First-principles data

PBE run on Ni3Fe (Pmmn), +1.5% shear strain between [100] and [001] finished: near-Fermi-level density of states (DOS, window half-width ≈ 0.2 eV) = 0.883 states/eV per atom, spin polarisation of the electronic states near the Fermi level = -63.61 %, largest on-site spin moment = 2.893 Bohr magnetons, strain energy = 0.535 meV/atom, shearing stress = 0.882 GPa; vs measured: unstrained Ni3Fe (Cu3Au type (L1_2), Pm-3m): ordered moment 2.97 μB (for Fe, 298 K, neutron diffraction and magnetization)
PBE+D3 run on orthorhombic Rb2PbO3 (Cmcm), +0.8% [100] uniaxial strain finished: theoretical min. direct gap = 1.107 eV
PBE+D3(BJ) run on trigonal W3NbS7Se (P3m1), under biaxial strain of +1% in the (0001) plane finished: cell volume per atom = 18.3 Å³/atom
PBE run on high-temperature clinoenstatite (magnesium metasilicate), +2% [001] uniaxial strain finished: unit cell dimension a = 10.24 Å, unit-cell parameter b = 8.797 Å, c-axis lattice parameter = 5.493 Å, calculated density = 2.936 g cm⁻³, average nearest-neighbor distance = 1.720 Å, minimum first-shell coordination distance d_min of Si = 1.616 Å; vs measured: unstrained MgSiO3 (phase not stated): density 3.19 g/cm³ (monoclinic)
PBEsol run on double perovskite Bi2CrFeO6 (remark: not the ground state) finished: largest on-site spin moment = 3.780 Bohr magnetons
PBE run on tetragonal Ba2PbSnO6 (P4/mmm) (remark: doubtful) finished: near-Fermi-level density of states (DOS, window half-width ≈ 0.2 eV) = 0.062 states/eV per atom
PBEsol run on K2BiSbF12 (Cmmm), -1.5% uniaxial strain along [100] finished: unit cell dimension a = 7.362 Å, c-axis lattice parameter = 9.950 Å, calculated density = 3.753 g cm⁻³, average nearest-neighbor distance = 2.040 Å
rev-vdW-DF2 run on monoclinic indium monosulfide (C2/m) finished: theoretical min. direct gap = 1.349 eV; vs measured: InS (β, orthorhombic): smallest direct gap 2.58 eV